Computed values

ZrPtGa in P-62m was studied in PBEsol (remark: not checked against measurements; the lattice has imaginary phonons at 295 K in one or more functionals), where its Fermi surface area (both spin channels included) equals 11.1 Å⁻², its average carrier speed at the Fermi level equals 5.47 ×10⁵ m/s and its electronic density of states at the Fermi energy, N(EF) equals 0.223 states/(eV atom). Within HSE06, Au2Ca in Imma (remark: not checked against measurements) is found to have a Fermi surface area (both spin channels included) of 20.2 Å⁻², an average carrier speed at the Fermi level of 10.5 ×10⁵ m/s and an electronic density of states at the Fermi energy, N(EF) of 0.276 states/(eV atom).